Simulation summary

| compound | system | functional | remark | log10 of the surface reaction rate constant relative to the adsorbed state, k in s⁻¹, T = 250 °C |
|---|---|---|---|---|
| amorphous SiO2 with 4.1 OH per nm² | reaction O-H* + Ru(tmm)(CO)3 → O-Ru(CO)3(tmm·H)* (Ru(tmm)(CO)3 = tricarbonyl(trimethylenemethane)ruthenium) at a full inhibitor layer of pivalic acid (bound by tBuCOOH + OH* → C5H9O2* + H2O; 2.8 per nm²), 1.45 nm² cell, gas at 10 Pa | transition-state theory on ωB97M-V//r2SCAN+rVV10 | not checked against measurements; one patch of a glass that a learned potential made; the slab has a lower form; with estimated vibrations | -10.2 |